{"formula": "NaBaIrH6", "sg": "F-43m", "xc": "PBEsol", "highest effective piezoelectric constant e33 along any direction [C/m2]": 0.47, "maximum longitudinal piezoelectric strain coefficient d [pC/N]": 16.9, "highest longitudinal piezoelectric g coefficient [mV m/N]": 175.2, "highest shear piezoelectric constant d of any crystal cut [pC/N]": 29.2, "dh [pC/N]": 0.0, "highest electromechanical coupling k² of a plate in the thickness-longitudinal mode [%]": 4.5}
{"formula": "Ba(BH4)I", "sg": "R3m", "xc": "r2SCAN", "highest effective piezoelectric constant e33 along any direction [C/m2]": 0.36, "maximum longitudinal piezoelectric strain coefficient d [pC/N]": 26.9, "highest longitudinal piezoelectric g coefficient [mV m/N]": 381.9, "highest shear piezoelectric constant d of any crystal cut [pC/N]": 29.8, "dh [pC/N]": 4.3, "highest electromechanical coupling k² of a plate in the thickness-longitudinal mode [%]": 8.3}
{"formula": "CH2N2", "sg": "Fdd2", "xc": "PBEsol", "highest effective piezoelectric constant e33 along any direction [C/m2]": 2.02, "maximum longitudinal piezoelectric strain coefficient d [pC/N]": 5.5, "highest longitudinal piezoelectric g coefficient [mV m/N]": 62.9, "highest shear piezoelectric constant d of any crystal cut [pC/N]": 11.0, "dh [pC/N]": 4.3, "highest electromechanical coupling k² of a plate in the thickness-longitudinal mode [%]": 12.7}
{"formula": "NaNO3", "sg": "Cc", "xc": "PBEsol", "highest effective piezoelectric constant e33 along any direction [C/m2]": 0.36, "maximum longitudinal piezoelectric strain coefficient d [pC/N]": 12.6, "highest longitudinal piezoelectric g coefficient [mV m/N]": 232.6, "highest shear piezoelectric constant d of any crystal cut [pC/N]": 20.8, "dh [pC/N]": 8.7}
{"formula": "NaZnAsO4", "sg": "I-4", "xc": "PBEsol", "highest effective piezoelectric constant e33 along any direction [C/m2]": 0.62, "maximum longitudinal piezoelectric strain coefficient d [pC/N]": 18.4, "highest longitudinal piezoelectric g coefficient [mV m/N]": 223.2, "highest shear piezoelectric constant d of any crystal cut [pC/N]": 75.6, "dh [pC/N]": 0.0, "highest electromechanical coupling k² of a plate in the thickness-longitudinal mode [%]": 8.4}